Simulation summary

r2SCAN meta-GGA predicts that an Ag1 As1 Sr1(10-11) slab (P6_3/mmc) (terminated by a half-occupied layer of Sr, with Ag beneath, from the bulk band edges) has an ionization energy of 2.40 eV.

HSE06 hybrid DFT gives an Al2 Ge2 O7(010) slab (P2_1/c) (terminated by 2 O, with Al beneath, from the bulk band edges) an ionization energy of 9.13 eV.

r2SCAN meta-GGA gives a Hf1 Pt4 Sb4 Ti2(001) slab (I-42m) (terminated by a half-occupied layer of HfSb2, with 2 Pt beneath, from the bulk band edges) an ionization energy of 4.62 eV.

r2SCAN meta-GGA predicts that the (01-12) surface of Sr3IrO6 (R-3) (ending in Sr over 2 O, Sr and 2 O, from the bulk band edges) has an ionization energy of 3.78 eV.

r2SCAN meta-GGA gives the (111) surface of LiSCN (Pnma) (ending in S over Li (out of LiS) and C, from the bulk band edges) an ionization energy of 6.13 eV.

r2SCAN meta-GGA gives a Ba5 Mo2 N7(010) slab (P-1) (Ba-terminated, with N beneath, from the bulk band edges) (remark: The ionisation energy lies outside the usual range, so it may be wrong) an ionization energy of 1.54 eV.

HSE06 hybrid DFT predicts that a tetragonal As2O5(100) slab (O-terminated, with O and As beneath, from the bulk band edges) has an ionization energy of 10.92 eV.

HSE06 hybrid DFT gives a Ge2 O6 Sn1(11-1) slab (C2/c) (O-terminated, with Ge beneath, from the bulk band edges) an ionization energy of 9.83 eV.

HSE06 hybrid DFT gives the (111) surface of CoAuF6 (P-1) (ending in F (out of CoAuF2) over half a plane of F, half a plane of F, CoAuF (out of CoAuF2) and 2 F, from the bulk band edges) an ionization energy of 10.80 eV.

HSE06 hybrid DFT predicts that a spinel Y2CdS4(100) slab (terminated by a half-occupied layer of Cd, with Y2S4 beneath, from the bulk band edges) has an ionization energy of 6.17 eV.

r2SCAN meta-GGA gives a Mo1 O6 Sr3(21-34) slab (R-3) (Sr-terminated, with SrO6, Sr and 2 Mo beneath, from the bulk band edges) an ionization energy of 5.00 eV.

r2SCAN+rVV10 gives an ordered CdTe0.25Se0.75(110) slab (P-43m) (Cd2Se2-terminated, with Cd2TeSe beneath, from the bulk band edges) an ionization energy of 5.81 eV.

HSE06 hybrid DFT predicts that the (11-20) surface of In7Se10 (R32) (ending in Se over 2 Se, from the bulk band edges) has an ionization energy of 6.28 eV.

r2SCAN meta-GGA gives the (0001) surface of KCdZn2(BO3)2F (P-31c) (ending in half a plane of KF over Zn, from the bulk band edges) an ionization energy of 5.34 eV.

r2SCAN+rVV10 predicts that the (10-10) surface of RbMgCl3 (P63/mmc) (ending in Rb2Cl2 over 2 Cl, from the bulk band edges) has an ionization energy of 6.60 eV.

r2SCAN+U predicts that a LTO La2NiO4(010) slab (O-terminated, with La beneath, from the bulk band edges) has an ionization energy of 3.43 eV.

HSE06 hybrid DFT predicts that an Al1 Cr1 O6 Y2(010) slab (P2_1/c) (terminated by 2 O, with Y beneath, from the bulk band edges) has an ionization energy of 6.67 eV.

r2SCAN meta-GGA predicts that a Ba6 F26 Mg7(001) slab (Immm) (Mg-terminated, with 4 F and 3 Ba beneath, from the bulk band edges) has an ionization energy of 8.28 eV.

HSE06 hybrid DFT predicts that a Nb2 O9 Sr3 Zn1(01-11) slab (P-3m1) (terminated by Sr2O2 (out of Sr3O3), with ZnNb2O6 beneath, from the bulk band edges) has an ionization energy of 5.01 eV.

HSE06 hybrid DFT predicts that a Cr2 O8 Rb2 Sr1(01-12) slab (R-3m) (O-terminated, with Rb beneath, from the bulk band edges) has an ionization energy of 7.70 eV.

r2SCAN meta-GGA gives a N6 W1 Zr3(110) slab (Cmc2_1) (N-terminated, with ZrN beneath, from the bulk band edges) an ionization energy of 5.50 eV.

HSE06 hybrid DFT gives a Bi2 O7 Ti2(010) slab (C2/m) (Bi-terminated, with 2 O beneath, from the bulk band edges) an ionization energy of 6.17 eV.

r2SCAN meta-GGA gives an Ir1 Sb2(100) slab (P2_1/c) (Sb-terminated, with Ir beneath, from the bulk band edges) an ionization energy of 4.76 eV.

r2SCAN meta-GGA gives an ordered CaZr0.25Ti0.75SiO5(11-2) slab (P-1) (terminated by 4 O, with 4 O and Ca4ZrTi3Si4O4 beneath, from the bulk band edges) an ionization energy of 7.39 eV.